Computed values

Calculations on the (11-20) surface of HfMoN2 in P-6m2 (8.8 Å film) with DFT-PBE yield a density of states within about 0.2 eV of the Fermi energy of 0.446 states/eV per atom.